{"formula": "gas-phase reaction ZnCl(NHtBu) → ZnCl(NH2) + Me2C=CH2", "xc": "transition-state theory on r2SCAN-D4//PBE0-D3(BJ)", "remark": "not checked against measurements", "log10 of the high-pressure-limit rate constant in s⁻¹ at 200 °C": -15.2, "log10 of the high-pressure-limit rate constant in s⁻¹ at 300 °C": -10.2, "log10 of the high-pressure-limit rate constant in s⁻¹ at 400 °C": -6.7}